First-principles data

Task: estimate the RPBE on rescaled rev-vdW-DF2 geometries result for inward diffusive transport of fluorine at the stepped (211)-oriented Rh surface (5.6 F/nm² (4/cell), weakest-bound adatom, surface → subsurface (≤ 2.15 Å deep), most stable site of each, rest on the surface) (remark: not checked against measurements; the saddle leads to a state with a displaced host atom).
Answer: overall barrier (without zero-point energy) 4.30 eV

Q: What does PBEsol on r²SCAN geometries give for W on Al's site (2.4 Å into the amorphous Al2O3 from the electrode's outer plane; nearest its centre are W at 0.0 Å, O at 1.9 Å and O at 1.9 Å) in a stack of amorphous Al2O3 between W(110) electrodes with 6.2 more O per nm² (remark: atoms' shifts narrowly missed their lab check; one small model of the interface; the stack has a lower, rebuilt form; includes a wider rearrangement of the stack)?
A: The initial-state W 4f binding-energy shift caused by the defect (one atom 2.9 Å from the defect's centre) is -0.19 eV, the initial-state W 4f binding-energy shift caused by the defect (one atom 3.0 Å from the defect's centre) is 0.32 eV, the initial-state O 1s binding-energy shift caused by the defect (one atom 3.2 Å from the defect's centre) is 0.09 eV, the initial-state Al 2p binding-energy shift caused by the defect (one atom 3.3 Å from the defect's centre, the lower in value of 2 sorts there) is -0.49 eV, the initial-state Al 2p binding-energy shift caused by the defect (one atom 3.3 Å from the defect's centre, the higher in value of 2 sorts there) is -0.23 eV and the initial-state Al 2p binding-energy shift caused by the defect (one atom 3.4 Å from the defect's centre, the lower in value of 2 sorts there) is -0.63 eV.

Q: What does r2SCAN meta-GGA give for an O atom (bonded to 2 Ga and 1 Zn; 3.42 Å from the defect) at an O vacancy (charge +2; the missing O was bonded to 3 Zn; nearest metals Zn at 1.8 Å, Zn at 1.9 Å, Ga at 3.0 Å, Ga at 3.1 Å and Ga at 3.2 Å) in amorphous ternary oxide containing gallium and zinc in a mole ratio of 1 to 2 (remark: such values missed their lab check; a learned potential made the glass; includes a lasting rearrangement of the glass)?
A: The quadrupole coupling C_Q of ¹⁷O is 5.26 MHz and the field-gradient asymmetry η is 0.67.

Q: What does r²SCAN molecular dynamics give for the recoil ejection of SiH from the surface of 2×1 reconstructed Si0.5Ge0.5(100) surface, each dimer atom bearing one H, with O added at a density of 0.8 per square nanometre (kick along the outward normal to the group SiH as a whole, which has 1 Si-Si, 1 Si-Ge and 1 Si-O bonds to the surface and whose Si lies 1.38 Å below the highest atom, 1.22 nm² cell at 0 K, one trajectory after a recoil of 11.85 eV)?
A: The kinetic energy of the SiH along the normal (at 74.5 fs) is 1.08 eV.

Task: estimate the r2SCAN meta-GGA result for an O atom (bonded to 2 In and 1 Ga; to 2 In, 1 Ga and 1 Zn without the defect; 1.50 Å from the defect) at interstitial H (charge +1; as a hydroxyl; nearest metals Zn at 2.3 Å, Zn at 2.4 Å, Zn at 2.5 Å, Ga at 2.6 Å and In at 2.9 Å) in amorphous InGaZnO4 cooled from the melt at 3 K/ps (remark: such values missed their lab check; a learned potential made the glass; includes a lasting rearrangement of the glass).
Answer: quadrupole coupling C_Q of ¹⁷O -3.46 MHz and field-gradient asymmetry η 0.64

Q: What does HSE06 on r²SCAN+rVV10 geometries give for an anatase TiO2 supercell of 16 formula units with 1 In and 1 P substituting for Ti (most stable of the configurations tested, unstressed) (remark: the same calculation in r2SCAN+rVV10 missed its lab check; these methods wrongly put other TiO2 phases below rutile)?
A: The energy relative to the rutile phase is -106.5 meV per formula unit.

Q: What does transition-state theory with Eckart tunneling on CCSD(T)//ωB97X-D3(BJ) give for the reaction of HfCl3F with HCl to form HfCl4 and HF in the gas phase (remark: the same calculation in ωB97M-V missed its lab check on rates; its basis overbinds saddles with such heavy atoms, so the barrier is probably too low)?
A: The log10 of the rate constant in cm³ molecule⁻¹ s⁻¹ (100 °C, high-pressure limit) is -17.1, the log10 of the rate constant in cm³ molecule⁻¹ s⁻¹ (200 °C, high-pressure limit) is -16.3, the log10 of the rate constant in cm³ molecule⁻¹ s⁻¹ (300 °C, high-pressure limit) is -15.7 and the log10 of the rate constant in cm³ molecule⁻¹ s⁻¹ (400 °C, high-pressure limit) is -15.3.

Q: What does TASK on r²SCAN geometries give for AlAs (F-43m) with S on 1.56% of the As sites (3.4×10²⁰ cm⁻³) (periodic array of neutral dopants, at the undoped r2SCAN lattice, no spin-orbit coupling) (remark: the same calculation in HSE06 missed its lab check)?
A: The optical effective mass (undoped host with as many electrons in rigid bands) is 0.361 m_e and the unscreened plasma energy (undoped host with as many electrons in rigid bands) is 1.14 eV.

Task: estimate the r2SCAN meta-GGA result for the N-F pair (N_{O}–F_{O}) in hafnon (hafnium orthosilicate) (net charge 0 e) (remark: such values missed their lab check).
Answer: initial-state O 1s binding-energy shift from the perfect crystal (mean over 2 atoms 2.5 Å from the defect's centre) 0.06 eV, initial-state O 1s binding-energy shift from the perfect crystal (mean over 2 atoms 2.6 Å from the defect's centre) -0.03 eV, initial-state O 1s binding-energy shift from the perfect crystal (one atom 3.0 Å from the defect's centre) 0.06 eV, initial-state O 1s binding-energy shift from the perfect crystal (one atom 3.3 Å from the defect's centre) -0.02 eV, initial-state O 1s binding-energy shift from the perfect crystal (mean over 2 atoms 3.8 Å from the defect's centre) 0.08 eV and initial-state O 1s binding-energy shift from the perfect crystal (mean over 2 atoms 3.9 Å from the defect's centre) -0.10 eV

Q: What does PBEsol on r²SCAN geometries give for an extra Ir atom in densified amorphous SiO2 (charge +1, Fermi level at mid-gap, mean over cells' lowest sites) (remark: not checked against measurements; the glass is a bond-switching model)?
A: The solution energy (against bulk Ir) is 6.05 eV and the solution energy (against a free Ir atom) is -2.32 eV.

Q: What does r²SCAN+rVV10 give for the etch step *TaF2 + *F → TaF3(g) (the Ta is an adatom, and takes F from the terrace) on Ta(110) with a terrace F density of 0.8 per nm² (1.23 nm² surface cell) (remark: a structure isn't fully relaxed)?
A: The zero-point correction to the reaction energy (to the separated products) is -0.04 eV.

Q: What does RPBE on rescaled r²SCAN geometries give for the Mg-P pair (Mg on Cu's site and P on Cu's site) in Cu (space group Fm-3m) (108-site supercell, 2.67 Å apart, on lattice sites 2.53 Å apart, sharing 4 host neighbours) (remark: the same calculation in r2SCAN missed its lab check on indium's pairs in Cu and Ag)?
A: The binding energy (positive if they attract) is 0.064 eV.